Computed values

[PBEsol] NaMoO2 in R-3m, (11-20) slab, film thickness 7.1 Å: work function = 2.5 eV
[PBE] TaNbRu2 in P4/mmm, (110) surface, 6.4 Å film: work function = 4.2 eV
[RPBE] face-centered cubic ruthenium, (111) slab, film thickness 10.9 Å: work function = 4.8 eV [experiment: Ru (P63/mmc): work function = 4.5 eV]
[r2SCAN+D4] LiAg2Cd in Fm-3m, (110) slab, film thickness 6.9 Å: work function = 4.0 eV
[PBEsol] zirconium nitride bromide (ZrNBr), substitutional S impurity at the Br site (S_Br) in a sheet, doped with 12.5% sulfur (remark: doubtful): work function = 6.1 eV
[PBEsol] dirhodium phosphide (Rh2P) in Fm-3m, (111) slab, film thickness 9.5 Å: work function = 4.6 eV
[PBE+D3(BJ)] MoReS4 in Cm, sheet, 2 layers: work function = 4.4 eV
[rev-vdW-DF2] Pt3Te2 in I4/mmm, nanosheet, N = 4 layers: work function = 3.5 eV
[PBEsol] L11 NiCu in R-3m, (11-20) slab, film thickness 6.2 Å: work function = 4.6 eV
[PBE] TiNbCN in R3m, (11-20) surface, 7.7 Å film: work function = 3.3 eV
[PBE] bcc potassium, (111) slab, film thickness 10.6 Å: work function = 2.3 eV [experiment: K (A2 (bcc), Im-3m): work function = 2.25 eV (photoelectric)]
[PBE+D3(BJ)] titanium disulfide (TiS2) in P-3m1, nanosheet, N = 5 layers: work function = 5.8 eV